First-principles data

With transition-state theory on r2SCAN+rVV10, we obtain for the reaction Ru(EtCp)(NC4H4) → C11H12NRu* + H* (by C-H scission, on the surface's metal atoms; Ru(EtCp)(NC4H4) = (ethylcyclopentadienyl)(pyrrolyl)ruthenium) at a full inhibitor layer of bis(dimethylamino)dimethylsilane (bound by SiMe2(NMe2)2 → SiC4H12N* + C2H6N*; 1.1 per nm²) on bare TiN(100) slab (10 Pa gas pressure, 1.78 nm² cell) (remark: not checked against measurements; an unconfirmed saddle; assumes that the H is carried off; its electronic state is in doubt; with estimated vibrations) a common logarithm of the net per-site reaction rate in s⁻¹ at 150 °C, competition from other reactions ignored of -12.3, a common logarithm of the net per-site reaction rate in s⁻¹ at 250 °C, competition from other reactions ignored of -10.2 and a common logarithm of the net per-site reaction rate in s⁻¹ at 350 °C, competition from other reactions ignored of -8.7.
Calculations on the reaction Hf(NMe2)4 → HfC8H24N4(H)* (in which the surface's O-H bond parts, with what it took from the surface in brackets; Hf(NMe2)4 = tetrakis(dimethylamido)hafnium) at a full inhibitor layer of 1-hexyne (bound by BuCCH + OH* → C6H9* + H2O; 5.0 per nm²) on amorphous HfO2 with 6.7 OH/nm² (10 Pa gas pressure, 1.19 nm² cell) with transition-state theory on ωB97M-V//r2SCAN+rVV10 (remark: not checked against measurements; a higher saddle may lie on the way; a product has no bond to the surface, and might desorb; an unconfirmed saddle; one patch of a glass that a learned potential made; the inhibitors move aside, over an unknown barrier; the product can fall back, so it assumes a further step that takes 1 s; with estimated vibrations) yield a common logarithm of the net per-site reaction rate in s⁻¹ at 150 °C, competition from other reactions ignored of -40.5, a common logarithm of the net per-site reaction rate in s⁻¹ at 250 °C, competition from other reactions ignored of -36.7 and a common logarithm of the net per-site reaction rate in s⁻¹ at 350 °C, competition from other reactions ignored of -34.2.
Calculations on the reaction MoOF4 → MoOF4* (between the inhibitors) at a full inhibitor layer of butanethiol (bound by BuSH → C4H9S* + ½ H2; 6.1 per nm²), less one molecule per cell, on bare tungsten(110) (10 Pa gas pressure, 1.48 nm² cell) with transition-state theory on rev-vdW-DF2//r2SCAN+rVV10 (remark: not checked against measurements; from a constrained structure, not a true saddle; the adsorbed precursor is ionized, so this holds only at about one per cell; the reference layer relaxed to a lower form; the top may be a constrained point on the way into the layer; with estimated vibrations) yield a common logarithm of the net per-site reaction rate in s⁻¹ at 250 °C, competition from other reactions ignored of 4.2, a common logarithm of the net per-site reaction rate in s⁻¹ at 400 °C, competition from other reactions ignored of 3.1 and a common logarithm of the net per-site reaction rate in s⁻¹ at 550 °C, competition from other reactions ignored of 0.1.
Calculations on the reaction Hf(MeCp)2Me(OMe) → Hf(MeCp)2(OMe)* + Me* (opening one of the surface's Si-O bonds; Hf(MeCp)2Me(OMe) = methoxo(methyl)bis(methylcyclopentadienyl)hafnium) on dehydrated surface of amorphous SiO2 bearing strained, exposed Si centers and 1.4 free OH groups per square nanometer (10 Pa gas pressure, 1.45 nm² cell) with transition-state theory on r2SCAN+rVV10 (remark: this method missed its lab check on sticking probabilities; a higher saddle may lie on the way; one patch of a glass that a learned potential made; the slab has a lower form) yield a common logarithm of the net per-site reaction rate in s⁻¹ at 150 °C, competition from other reactions ignored of 3.1, a common logarithm of the net per-site reaction rate in s⁻¹ at 250 °C, competition from other reactions ignored of 4.0, a common logarithm of the net per-site reaction rate in s⁻¹ at 350 °C, competition from other reactions ignored of 3.9 and a common logarithm of the net per-site reaction rate in s⁻¹ at 450 °C, competition from other reactions ignored of 3.1.
Calculations on the reaction C2H5O* + H2 → EtOH + H* at a full inhibitor layer of ethanol (bound by EtOH + OH* → C2H5O* + H2O; 3.4 per nm²) on amorphous MoO3 with 4.1 OH per nm² (a model of molybdenum's native oxide) (1.46 nm² cell, gas at 10 Pa) with transition-state theory on r2SCAN+rVV10 (remark: this method missed its lab check on layers' densities and losses; one patch of a glass that a learned potential made; the loss may only thin the layer) yield a common logarithm of the net per-site reaction rate in s⁻¹ at 150 °C, competition from other reactions ignored of -15.3, a common logarithm of the net per-site reaction rate in s⁻¹ at 250 °C, competition from other reactions ignored of -11.9, a common logarithm of the net per-site reaction rate in s⁻¹ at 350 °C, competition from other reactions ignored of -9.6 and a common logarithm of the net per-site reaction rate in s⁻¹ at 450 °C, competition from other reactions ignored of -8.0.
Calculations on the reaction [C4H9S]* + Ta(NtBu)(NMe2)3 → NMe2* + [C4H9S]Ta(NtBu)(NMe2)2 (Ta(NtBu)(NMe2)3 = (tert-butylimido)tris(dimethylamido)tantalum) at a full inhibitor layer of butanethiol (bound by BuSH → C4H9S* + ½ H2; 5.7 per nm²), less one molecule per cell, on bare ruthenium(0001) (10 Pa gas pressure, 1.57 nm² cell) with transition-state theory on optB88-vdW//r2SCAN+rVV10 (remark: not checked against measurements; from a constrained structure, not a true saddle; the final products' energy is unknown; with estimated vibrations) yield a common logarithm of the net per-site reaction rate in s⁻¹ at 150 °C, competition from other reactions ignored of -56.8, a common logarithm of the net per-site reaction rate in s⁻¹ at 250 °C, competition from other reactions ignored of -47.2 and a common logarithm of the net per-site reaction rate in s⁻¹ at 350 °C, competition from other reactions ignored of -40.7.
With transition-state theory on r2SCAN+rVV10, we obtain for the reaction Ru(EtCp)2 → Ru(EtCp)* + EtCp* (Ru(EtCp)2 = bis(ethylcyclopentadienyl)ruthenium) at a full inhibitor layer of (dimethylamino)trimethylsilane (bound by SiMe3(NMe2) → SiC5H14N* + ½ H2; 1.9 per nm²), less one molecule per cell, on bare iridium(111) (10 Pa gas pressure, 1.59 nm² cell) (remark: not checked against measurements; from a constrained structure, not a true saddle; the product can fall back, so it assumes a further step that takes 1 s; with estimated vibrations) a common logarithm of the net per-site reaction rate in s⁻¹ at 150 °C, competition from other reactions ignored of 4.2, a common logarithm of the net per-site reaction rate in s⁻¹ at 250 °C, competition from other reactions ignored of 3.9 and a common logarithm of the net per-site reaction rate in s⁻¹ at 350 °C, competition from other reactions ignored of 1.4.
Calculations on the reaction MoO2Cl2 → MoO2Cl* + Cl* at a full inhibitor layer of butanethiol (bound by BuSH + OH* → C4H9S* + H2O; 5.8 per nm²) on (0001) facet of hexagonal La2O3 bearing 10.0 hydroxyl (OH) groups per square nanometer (10 Pa gas pressure, 1.20 nm² cell) with transition-state theory on r2SCAN+rVV10 (remark: not checked against measurements; from a constrained structure, not a true saddle; includes a rearrangement of the surface; other bonds change too; the product can fall back, so it assumes a further step that takes 1 s; the slab has a lower form; the surface has many forms, and lower ones may exist; with estimated vibrations) yield a common logarithm of the net per-site reaction rate in s⁻¹ at 250 °C, competition from other reactions ignored of -23.7, a common logarithm of the net per-site reaction rate in s⁻¹ at 400 °C, competition from other reactions ignored of -21.6 and a common logarithm of the net per-site reaction rate in s⁻¹ at 550 °C, competition from other reactions ignored of -20.3.
With transition-state theory on rev-vdW-DF2//r2SCAN+rVV10, we obtain for the reaction Hf(NMe2)4 → Hf(NMe2)3* + NMe2* (Hf(NMe2)4 = tetrakis(dimethylamido)hafnium) at a full inhibitor layer of butanal (bound by butanal → C4H7O* + ½ H2; 5.4 per nm²) on bare platinum(111) (10 Pa gas pressure, 1.67 nm² cell) (remark: not checked against measurements; from a constrained structure, not a true saddle; the final products' energy is unknown; the reference layer relaxed to a lower form; with estimated vibrations) a common logarithm of the net per-site reaction rate in s⁻¹ at 150 °C, competition from other reactions ignored of -51.3, a common logarithm of the net per-site reaction rate in s⁻¹ at 250 °C, competition from other reactions ignored of -42.9 and a common logarithm of the net per-site reaction rate in s⁻¹ at 350 °C, competition from other reactions ignored of -37.2.
With transition-state theory on HSE06-D3(BJ)//r2SCAN+rVV10, we obtain for the reaction GaCl3 → GaCl2* + Cl* at a full inhibitor layer of aniline (bound by aniline + OH* → C6H6N* + H2O; 4.5 per nm²), less one molecule per cell, on amorphous Al2O3 with 7.2 OH/nm² (10 Pa gas pressure, 1.11 nm² cell) (remark: not checked against measurements; from a constrained structure, not a true saddle; one patch of a glass that a learned potential made; the product can fall back, so it assumes a further step that takes 1 s; the slab has a lower form; the top may be a constrained point on the way into the layer; with estimated vibrations) a common logarithm of the net per-site reaction rate in s⁻¹ at 150 °C, competition from other reactions ignored of 3.2, a common logarithm of the net per-site reaction rate in s⁻¹ at 250 °C, competition from other reactions ignored of 0.7 and a common logarithm of the net per-site reaction rate in s⁻¹ at 350 °C, competition from other reactions ignored of -1.6.
With transition-state theory on optB88-vdW//r2SCAN+rVV10, we obtain for the reaction Mo(cht)(CO)3 → Mo(cht)(CO)2* + CO (Mo(cht)(CO)3 = tricarbonyl(cycloheptatriene)molybdenum) on amorphous WO3 with 4.1 OH/nm² (model of the native oxide on W) (10 Pa gas pressure, 1.46 nm² cell) (remark: r2SCAN+rVV10 missed its lab check on sticking probabilities; a structure isn't fully relaxed; one patch of a glass that a learned potential made; the path was followed in a higher electronic state) a common logarithm of the net per-site reaction rate in s⁻¹ at 150 °C, competition from other reactions ignored of -8.8, a common logarithm of the net per-site reaction rate in s⁻¹ at 250 °C, competition from other reactions ignored of -7.3, a common logarithm of the net per-site reaction rate in s⁻¹ at 350 °C, competition from other reactions ignored of -6.2 and a common logarithm of the net per-site reaction rate in s⁻¹ at 450 °C, competition from other reactions ignored of -5.4.
Calculations on the reaction Ru(PhEt)(Et-chd·H)* + H2 → Ru(Et-chd·H)(H2)* + PhEt (with further changes of bonds) on β-Si3N4(0001) with 6.0 OH and 6.0 NH per nm², carrying the product of O-H* + Ru(PhEt)(Et-chd) → O-Ru(PhEt)(Et-chd·H)* (1.50 nm² cell, gas at 10 Pa) with transition-state theory on optB88-vdW//r2SCAN+rVV10 (remark: not checked against measurements; a lower path may exist; from a constrained structure, not a true saddle; other bonds change too; the ligand could probably leave far faster unaided; the slab has a lower form; with estimated vibrations) yield a common logarithm of the net per-site reaction rate in s⁻¹ at 150 °C, competition from other reactions ignored of -8.0, a common logarithm of the net per-site reaction rate in s⁻¹ at 250 °C, competition from other reactions ignored of -5.9, a common logarithm of the net per-site reaction rate in s⁻¹ at 350 °C, competition from other reactions ignored of -4.5 and a common logarithm of the net per-site reaction rate in s⁻¹ at 450 °C, competition from other reactions ignored of -3.5.
With transition-state theory on optB88-vdW//r2SCAN+rVV10, we obtain for the reaction Ru(EtCp)2 → Ru(EtCp)* + EtCp* (Ru(EtCp)2 = bis(ethylcyclopentadienyl)ruthenium) at a full inhibitor layer of imidazole (bound by imidazole → C3H3N2* + ½ H2; 6.1 per nm²) on bare copper(111) (10 Pa gas pressure, 1.48 nm² cell) (remark: not checked against measurements; a surface atom is drawn up, over an unknown barrier; from a constrained structure, not a true saddle; the final products' energy is unknown; with estimated vibrations) a common logarithm of the net per-site reaction rate in s⁻¹ at 150 °C, competition from other reactions ignored of -40.6, a common logarithm of the net per-site reaction rate in s⁻¹ at 250 °C, competition from other reactions ignored of -33.0 and a common logarithm of the net per-site reaction rate in s⁻¹ at 350 °C, competition from other reactions ignored of -27.7.
With transition-state theory on r2SCAN+rVV10, we obtain for the reaction Ru(tmm)(CO)3 → Ru(tmm)(CO)3* (between the inhibitors; Ru(tmm)(CO)3 = tricarbonyl(trimethylenemethane)ruthenium) at a full inhibitor layer of trimethoxy(propyl)silane (bound by Si(nPr)(OMe)3 → SiC6H15O3* + ½ H2; 1.4 per nm²) on bare cobalt(0001) (10 Pa gas pressure, 1.47 nm² cell) (remark: not checked against measurements; from a constrained structure, not a true saddle; the top may be a constrained point on the way into the layer; with estimated vibrations) a common logarithm of the net per-site reaction rate in s⁻¹ at 150 °C, competition from other reactions ignored of 0.5, a common logarithm of the net per-site reaction rate in s⁻¹ at 250 °C, competition from other reactions ignored of 0.2 and a common logarithm of the net per-site reaction rate in s⁻¹ at 350 °C, competition from other reactions ignored of 0.1.
With transition-state theory on rev-vdW-DF2//r2SCAN+rVV10, we obtain for the reaction Ru(chd)(CO)3 → Ru(chd)(CO)2* + CO* (Ru(chd)(CO)3 = tricarbonyl(1,3-cyclohexadiene)ruthenium) on clean distorted cubic-phase TaN(100) (10 Pa gas pressure, 1.54 nm² cell) (remark: this method missed its lab check on sticking probabilities; a structure isn't fully relaxed; its electronic state is in doubt; the ideal slab's distortion is peculiar to this cell; the product can fall back, so it assumes a further step that takes 1 s; the saddle may be that of another motion) a common logarithm of the net per-site reaction rate in s⁻¹ at 150 °C, competition from other reactions ignored of -2.4, a common logarithm of the net per-site reaction rate in s⁻¹ at 250 °C, competition from other reactions ignored of -1.5, a common logarithm of the net per-site reaction rate in s⁻¹ at 350 °C, competition from other reactions ignored of -1.0 and a common logarithm of the net per-site reaction rate in s⁻¹ at 450 °C, competition from other reactions ignored of -0.6.
With transition-state theory on rev-vdW-DF2//r2SCAN+rVV10, we obtain for the reaction MoO2Cl2 → MoO2Cl* + Cl* at a full inhibitor layer of butanethiol (bound by BuSH + OH* → C4H9S* + H2O; 5.7 per nm²), less one molecule per cell, on wurtzite-type CoO(0001) surface with a bridging OH coverage of 5.7 nm⁻² (model of the native oxide of Co) (10 Pa gas pressure, 1.40 nm² cell) (remark: not checked against measurements; a product has no bond to the surface, and might desorb; a surface atom is drawn up, over an unknown barrier; from a constrained structure, not a true saddle; the product can fall back, so it assumes a further step that takes 1 s; the top may be a constrained point on the way into the layer; this method nearly closes the oxide's gap; with estimated vibrations) a common logarithm of the net per-site reaction rate in s⁻¹ at 250 °C, competition from other reactions ignored of -4.7, a common logarithm of the net per-site reaction rate in s⁻¹ at 400 °C, competition from other reactions ignored of -6.6 and a common logarithm of the net per-site reaction rate in s⁻¹ at 550 °C, competition from other reactions ignored of -7.7.
Calculations on the reaction HfCl4 → HfCl3* + Cl* at a full inhibitor layer of aniline (bound by aniline → C6H6N* + ½ H2; 3.4 per nm²) on clean WC(0001) (W-terminated) (10 Pa gas pressure, 0.88 nm² cell) with transition-state theory on rev-vdW-DF2//r2SCAN+rVV10 (remark: not checked against measurements; the inhibitors move aside, over an unknown barrier; the layer has a lower form; with estimated vibrations) yield a common logarithm of the net per-site reaction rate in s⁻¹ at 150 °C, competition from other reactions ignored of -6.0, a common logarithm of the net per-site reaction rate in s⁻¹ at 250 °C, competition from other reactions ignored of -5.0 and a common logarithm of the net per-site reaction rate in s⁻¹ at 350 °C, competition from other reactions ignored of -4.3.
Calculations on the reaction O-H* + Ru(EtCp)2 → O-Ru(EtCp)* + EtCpH (Ru(EtCp)2 = bis(ethylcyclopentadienyl)ruthenium) at a full inhibitor layer of acetic acid (bound by AcOH + OH* → C2H3O2* + H2O; 3.8 per nm²), less one molecule per cell, on disordered RuO2 on Ru(0001) with an OH density of 3.8 nm⁻² (ruthenium native-oxide model) (10 Pa gas pressure, 1.57 nm² cell) with transition-state theory on optB88-vdW//r2SCAN+rVV10 (remark: not checked against measurements; its electronic state is in doubt; one patch of a glass that a learned potential made; the reference layer relaxed to a lower form; with estimated vibrations) yield a common logarithm of the net per-site reaction rate in s⁻¹ at 150 °C, competition from other reactions ignored of -11.2, a common logarithm of the net per-site reaction rate in s⁻¹ at 250 °C, competition from other reactions ignored of -9.4 and a common logarithm of the net per-site reaction rate in s⁻¹ at 350 °C, competition from other reactions ignored of -8.2.